## trigonal ordered PtSe1.2Te0.8 [P-3m1], substitutional niobium on the platinum site (next to 3 Se and 3 Te), 1 out of 20
vdW-DF2 results
DOS within ~0.4 eV of EF: 0.377 states/eV per atom

## monoclinic Cu2ScO4 [C2/c], substitutional lanthanum on the scandium site, 1 out of 4
GGA-PBEsol results
remark: doubtful: it relaxed to a cell whose proportions differ from the given one's by over 8%
DOS within ~0.4 eV of EF: 0.407 states/eV per atom
spin polarization near the Fermi level: 22.32 %
total spin magnetic moment of the cell: 3.133 Bohr magnetons
highest spin magnetic moment among all atomic sites: 0.239 Bohr magnetons

## cubic Ir2FeMg [Fm-3m]
GGA-PBEsol results
DOS within ~0.4 eV of EF: 0.570 states/eV per atom
spin polarization near the Fermi level: 50.82 %
highest spin magnetic moment among all atomic sites: 3.148 Bohr magnetons

## hexagonal Ta8B15P [P-6m2]
HISS results
DOS within ~0.4 eV of EF: 0.278 states/eV per atom

## monoclinic ordered Hf0.5Zr1.5TaN3 [Cm], neutral antisite zirconium on the tantalum sublattice (site 2 of 2), supercell of 36 atoms
BEEF-vdW results
DOS within ~0.4 eV of EF: 0.334 states/eV per atom

## hexagonal PtV3Zr2 [P6_3/mmc], neutral vacant vanadium site, supercell of 36 atoms
HSE results
DOS within ~0.4 eV of EF: 0.630 states/eV per atom

## tetragonal Ni15Fe4Mn [P4/mmm]
HISS results
DOS within ~0.4 eV of EF: 0.131 states/eV per atom
spin polarization near the Fermi level: 39.43 %
highest spin magnetic moment among all atomic sites: 4.069 Bohr magnetons

## hexagonal Mn3Ge [P63/mmc], Zn substituting for Ge, 1 in 6
GGA-PBEsol results
DOS within ~0.4 eV of EF: 1.268 states/eV per atom
spin polarization near the Fermi level: 43.37 %
total spin magnetic moment of the cell: 23.34 Bohr magnetons
highest spin magnetic moment among all atomic sites: 1.476 Bohr magnetons

## CuAl2-type NiTa2, substitutional lithium on the nickel site, 25% Li substitution
LDA results
DOS within ~0.4 eV of EF: 0.968 states/eV per atom

## La4RuCu3 [Pmm2]
GGA-PBEsol results
DOS within ~0.4 eV of EF: 0.878 states/eV per atom

## Ta2Ru5Co [P4/mmm]
mBEEF results
DOS within ~0.4 eV of EF: 1.063 states/eV per atom

## monoclinic Al5Ag7Y [C2], neutral antisite silver on the aluminum sublattice (site 2 of 3), supercell of 26 atoms
r²SCAN+SOC results
DOS within ~0.4 eV of EF: 0.306 states/eV per atom